- a-InGaZnO₄, 13 non-hydroxyl O atoms (those within 4 Å of the defect) at interstitial H (charge -1; as a hydroxyl; nearest metals Ga at 2.6 Å, Ga at 2.7 Å, In at 2.9 Å, Ga at 3.0 Å and Ga at 3.4 Å): r²SCAN (remark: not checked against measurements; a learned potential made the glass; metals trap two of the electrons, and in HSE06 such forms are almost never as stable as charge +1; includes a lasting rearrangement of the glass; without the cell's charged background, about 0.2 eV higher per unit of positive charge) mean initial-state O 1s binding-energy shift (relative to the same atoms without the defect) 0.00 eV
- In-Zn-O in the amorphous phase (In:Zn at. ratio 1:3), 17 non-hydroxyl O atoms (those within 4 Å of the defect) at two interstitial H from a split H2 (charge 0; as one H on metal and a hydroxyl; the metals nearest to either H are Zn at 1.6 Å, Zn at 1.7 Å, Zn at 2.5 Å, Zn at 2.5 Å and In at 2.7 Å): r²SCAN (remark: not checked against measurements; a learned potential made the glass; includes a lasting rearrangement of the glass) mean initial-state O 1s binding-energy shift (relative to the same atoms without the defect) 0.01 eV